First-principles data

r²SCAN+D3(BJ)-ATM gives a Mg-for-Sc substitution (Mg_{Sc}) in AlGaScN3 [Cmc21] (1 in every 4 substituted) a ΔE_sub of 3.6 eV.

r²SCAN gives a Sn-for-In substitution (Sn_{In}) (next to 2 As and 2 Te) in In3AgAs2Te2 [P-4m2] (1 in every 12 substituted) (remark: doubtful) a ΔE_sub of 1.0 eV.

PBEsol gives an As-for-P substitution (As_{P}) (next to 3 Al and 1 Ga) in AlGa2PSb2 [P1] (1 in every 6 substituted) a ΔE_sub of 0.1 eV.

MACE-MPA-0 (machine-learned potential) predicts that a P-for-O substitution (P_{O}) (next to 1 Bi) in BiBa2KO5 [Immm] (1 in every 20 substituted) has a ΔE_sub of 4.4 eV.

r²SCAN predicts that Au substituting for Ca in rock-salt CaO [Fm-3m] (1 in 16) has a ΔE_sub of 7.4 eV.

SevenNet-l3i5 (machine-learned potential) predicts that Zr substituting for Hf in ScHfPd4Ga2 [P-6m2] (1 in 4) has a ΔE_sub of -0.1 eV.

SevenNet-l3i5 (machine-learned potential) predicts that a Mn-for-Zr substitution (Mn_{Zr}) (6-fold site) in AlZr3C2 MAX phase (1 in every 18 substituted) has a ΔE_sub of 3.8 eV.

r²SCAN gives Bi substituting for Ga (site 1 of 3) in FeGa [R-3m] (1 in 13) a ΔE_sub of 3.2 eV.